HSE06-D3(BJ)//r²SCAN+rVV10 run on OH-terminated α-Al2O3(0001) with a bridging-OH coverage of 15.3 per nm², reaction OH* + aniline → NHPh* + H2O (surface group's replacement), 1.37 nm² cell (remark: not checked against measurements; the product isn't quite the equation's) finished: net reaction energy including product desorption, from separated reactants to separated products = 2.58 eV, pre-desorption reaction energy, from separated reactants to adsorbed products = 1.41 eV, energy of desorption of the gaseous product = 1.18 eV
rev-vdW-DF2 run on the reaction TiCl2* → TiCl* + Cl* on N/Ti-terminated TiN(100) (remark: this method puts whole depositions too far uphill) finished: reaction energy with each species adsorbed separately = 1.50 eV
rev-vdW-DF2 run on Mo(NH2)F* → Mo(NH)F* + H* on the Mo/N-terminated β-Mo2N(001) surface (remark: this method puts whole depositions too far uphill) finished: reaction energy with each species adsorbed separately = -0.21 eV
r²SCAN+rVV10//rev-vdW-DF2 run on the reaction CH3NH* → CH3* + NH* on Ru(0001) (remark: not checked against measurements) finished: reaction energy with each species adsorbed separately = -1.07 eV
optB88-vdW//r²SCAN+rVV10 run on amorphous Si3N4 with 4.3 NH2 and 4.3 NH per nm², reaction N-H* + TiBr4 → N-TiBr3* + HBr, 1.16 nm² cell (remark: not checked against measurements; its edge-sharing tetrahedra may be unusually reactive; one patch of a glass that a learned potential made; the adsorbed by-product has given its proton to another atom; the slab has a lower form) finished: ΔE, separated reactants → adsorbed products = -1.14 eV, energy required to desorb the gaseous product = 0.75 eV
rev-vdW-DF2 run on the reaction Rh(CO)2* → Rh(CO)* + CO* on Rh(111) (remark: this method puts whole depositions too far uphill) finished: reaction energy with each species adsorbed separately = 0.16 eV
optB88-vdW//r²SCAN+rVV10 run on bare Cu(111), reaction SiMe3Cl → SiMe3* + Cl* (SiMe3Cl = chlorotrimethylsilane), 0.88 nm² cell (remark: not checked against measurements) finished: ΔE, separated reactants → adsorbed products = -0.60 eV
rev-vdW-DF2 run on CH2CHCH2(ads) → CH2CCH2(ads) + H(ads) on Ni-terminated δ-Ni2Si(100) (axes b < a < c) (remark: not checked against measurements) finished: reaction energy with each species adsorbed separately = 0.74 eV
r²SCAN+rVV10 run on amorphous SiO2 with 4.1 OH/nm², reaction [C2H2N3]* + Ru(EtCp)2 → EtCp* + [C2H2N3]Ru(EtCp) (Ru(EtCp)2 = bis(ethylcyclopentadienyl)ruthenium) at a full inhibitor layer of 1,2,4-triazole (bound by triazole + OH* → C2H2N3* + H2O; 3.4 per nm²), less one molecule per cell,, 1.45 nm² cell (remark: not checked against measurements; one patch of a glass that a learned potential made; the by-product is still bonded; the slab has a lower form) finished: ΔE (separated reactants → intermediate with by-product still attached) = 1.31 eV
optB88-vdW//rev-vdW-DF2 run on elementary step CH3CH2CHC* + * → CH2CH2CHC* + H* on Ir(211) (remark: not checked against measurements) finished: reaction energy with each species adsorbed separately = -0.27 eV
rev-vdW-DF2 run on reaction Co(acac)* → Co* + acac* on Co(0001), acac: acetylacetonate (remark: this method puts whole depositions too far uphill) finished: reaction energy with each species adsorbed separately = 0.09 eV
r²SCAN+rVV10//rev-vdW-DF2 run on the reaction Al(acac)(CH3)* → Al(acac)* + CH3* on Al/Ni-terminated NiAl(110), acac: acetylacetonate (remark: this method puts whole depositions too far uphill) finished: reaction energy with each species adsorbed separately = 0.43 eV